CuSr [Pnma], neutral vacant Cu site (Va_Cu) (site 2 of 2), supercell size: 32 atoms, chemical potential limit: Cu-rich | r2SCAN+SOC (remark: doubtful: it includes the strain energy of another functional's geometry) | defect formation enthalpy ΔHf 0.38 eV
GaAgP2Se4S2 [C2] | HSE06+D3 | ρ 4.454 g/cm³ | nearest-neighbor distance averaged over all atoms 2.221 Å | unit-cell parameter a 6.241 Å | unit cell dimension b 10.89 Å | c-axis length 7.086 Å | ∠(a, c) of the conventional cell 106.3 °
(101) GaMnSi surface [I4/mmm], 8.7 Å thick film | PBEsol | net spin moment 0.35 μB/atom
(001) Cu3Ni surface [Pmmn], 8.6 Å thick film | r2SCAN | work function φ 4.88 eV
AuPt2CaO6 [C2/m], substitutional N impurity at the O site (N_O) (3-fold site), on 1 of 18 sublattice sites | r2SCAN | substitution energy E_sub 2.05 eV
Sn2NiF6 [P-3], (10-10) surface, 5.1 Å film | HSE03 | ionization energy 6.76 eV
Ti2Ir [I4/mmm], (100) surface, 6.1 Å film | PBEsol | work function φ 3.85 eV
Cu3PS4 [Pmn21], Pd substituting for Cu (site 1 of 2), 1 in 12 | PBEsol | substitution energy E_sub 0.77 eV
Sr5Cu3 [Fmmm], Zn substituting for Cu (8-fold site), 1 in 12 | r2SCAN | unit-cell parameter a 11.57 Å | unit cell dimension b 11.58 Å | c-axis length 15.90 Å | ⟨dNN⟩ (dopant site, 8-fold coordination) 3.530 Å | volumetric strain based on volume per atom 0.805 %
1T-vanadium disulfide | HSE06+D3(BJ) | electronic density of states near the Fermi level (within about 0.4 eV) 0.056 states/eV per atom | spin polarization near the Fermi level 42.47 % | highest spin magnetic moment among all atomic sites 1.137 μ_B
hexagonal magnesium diboride, substitutional Zr impurity at the Mg site (Zr_Mg), x_Zr = 6.25% | r2SCAN+D3(BJ) | electronic density of states near the Fermi level (within about 0.4 eV) 0.196 states/eV per atom
(010) Au2Y3Ge4 surface [C2/m], 6.6 Å thick film | LDA | work function φ 4.00 eV
(001) Ag2K2GeS4 surface [Fddd], 20.7 Å thick film | r2SCAN | computed Eg^dir 2.324 eV
HgCd2MgTe4 [Amm2], neutral vacant Te site (Va_Te) (next to 2 Cd and 2 Hg), 32-atom supercell, referenced to the pure elements | HSE06 (remark: doubtful: it includes the strain energy of another functional's geometry) | defect formation enthalpy ΔHf 1.97 eV
Ga2Cs4H8ClF [I4/mmm] | AM05 | computed bandgap 0.95 eV
(100) CuWTi surface [P4/nmm], 7.8 Å thick film | HSE06 | electronic density of states near the Fermi level (within about 0.2 eV) 0.622 states/eV per atom